Compound; System; Method; Remark; Result
SrTiO3 perovskite; (110) film at +1% biaxial strain, space group Cc; r2SCAN+rVV10; "not checked against measurements; its symmetry isn't settled"; "O-projected weight of the valence band edge 0.98; Ti character of the CBM 0.94"
8-formula-unit SrTiO3 perovskite supercell with 1 Ta substituted for Ti and 1 N for O; lowest arrangement found, stress-free, space group P1; r2SCAN+rVV10; not checked against measurements; "O-projected weight of the valence band edge 0.63; N-projected weight of the valence band edge 0.29; Ti character of the CBM 0.91"
B1 MgO; (001) film clamped to the lattice of TiN, space group I4/mmm; r2SCAN+rVV10; "not checked against measurements; functionals give different space groups"; "O-projected weight of the valence band edge 0.98; O character of the CBM 0.51; Mg character of the CBM 0.49"
rutile cell of 8 TiO2 formula units with 2 Ti replaced with Ga and 2 Li inserted interstitially; lowest arrangement found, stress-free, space group C2; r2SCAN+rVV10; "not checked against measurements; functionals give different forms of the rutile cell"; "O-projected weight of the valence band edge 0.98; Ti character of the CBM 0.79; Ga character of the CBM 0.11; O character of the CBM 0.10"
Sr3Sn2O7 member of the Ruddlesden-Popper homologous series; stress-free, space group Cmc21; r2SCAN+rVV10; not checked against measurements; "O-projected weight of the valence band edge 0.95; O character of the CBM 0.46; Sn character of the CBM 0.44; Sr character of the CBM 0.10"
rutile TiO2 with 2 Lu_Ti and 1 V_O per 16-f.u. cell; lowest arrangement found, stress-free, space group P1; r2SCAN+rVV10; "not checked against measurements; the rutile cell can't hold a distortion that may lower it; 4f levels left out"; "O-projected weight of the valence band edge 0.98; Ti character of the CBM 0.92; O character of the CBM 0.07"
rutile (110) TiO2/SiO2 SL; 2 and 2 cation planes in turn, stress-free, space group Pmma; r2SCAN+rVV10; not checked against measurements; "O-projected weight of the valence band edge 0.99; Ti character of the CBM 0.92; O character of the CBM 0.07"
TiO2 in its rutile form; (001) film strained 50% of the way to the lattice of IrO2, space group P42/mnm; r2SCAN+rVV10; not checked against measurements; "O-projected weight of the valence band edge 0.98; Ti character of the CBM 0.97"
Ca3Ti2O7 member of the Ruddlesden-Popper homologous series; (001) film at -2% biaxial strain, space group Cmc21; r2SCAN+rVV10; not checked against measurements; "O-projected weight of the valence band edge 0.95; Ti character of the CBM 0.94"
rutile TiO2 with 2 La_Ti and 1 V_O per 8-f.u. cell; lowest arrangement found, (001) film at +2% biaxial strain, space group P1; r2SCAN+rVV10; "not checked against measurements; the rutile cell is partly reconstructed"; "O-projected weight of the valence band edge 0.96; Ti character of the CBM 0.89; O character of the CBM 0.10"
TiO2 in its rutile form; (111) film at -1% biaxial strain, space group C2/m; r2SCAN+rVV10; not checked against measurements; "O-projected weight of the valence band edge 0.98; Ti character of the CBM 0.97"
Zr-doped anatase TiO2 (3 Zr replacing Ti per 8 f.u.); one quasi-random cell, stress-free, space group P2; r2SCAN+rVV10; not checked against measurements; "O-projected weight of the valence band edge 0.97; Ti character of the CBM 0.94"